DFT results

| compound | symmetry | functional | K_0 [GPa] |
|---|---|---|---|
| monoclinic S4 Sn1 Ta1 | C2/m, #12 | r2SCAN+rVV10 | 36 |
| FeSi64 | P-43m | r²SCAN | 98 |
| monoclinic As2 Mn1 Te4 | C2/m, #12 | r2SCAN+rVV10 | 29 |
| NbTeBr3 | P2/c | r2SCAN+rVV10 | 18 |
| tetragonal Ba2 Bi1 Ca2 Sb1 Se1 | I4mm, #107 | r2SCAN+rVV10 | 35 |
| tetragonal Cu8 Ga1 | I4/mmm, #139 | r²SCAN | 157 |
| C24H24N6O8S2Zn | P-1 | r2SCAN+rVV10 | 29 |
| rhombohedral C₁₂H₃₀IN₆NaO₆ | R3̄, #148 | r2SCAN+rVV10 | 16 |
| tetragonal Ir2 Rh1 Ta3 | P4/mmm, #123 | r²SCAN | 282 |
| SrCaMgSbAs | Cmc21 | r2SCAN+rVV10 | 42 |
| monoclinic Cu1 La1 Mn1 Se3 | P2₁/m, #11 | r²SCAN | 59 |
| orthorhombic In1 Nb2 Ru2 | Cmcm, #63 | r²SCAN | 209 |
| Sc3PdGe3 | C2/m | r²SCAN | 107 |
| BaMg4Ga2 | Cmmm | r²SCAN | 40 |
| triclinic CuSeO₄·H₂O | P1̄, #2 | r²SCAN | 41 |
| Cu3Au-type MnNi₃ | - | r²SCAN | 190 |